formula & functional & remark & E$_{th}$ (thermochemical, 0 K) [eV] \\
\hline
ionizing collision of an electron with a free CFBr$_{2}$ molecule producing CBr$_{2}$ + F⁺ + 2e & ωB97M-V//ωB97X-D3(BJ) & not checked against measurements & 21.67 \\
electron-induced dipolar dissociation of gaseous BH$_{2}$(PH$_{3}$) into H⁻ and BH(PH$_{3}$)⁺ & B2GP-PLYP-D3(BJ)//ωB97X-D3(BJ) & not checked against measurements & 10.54 \\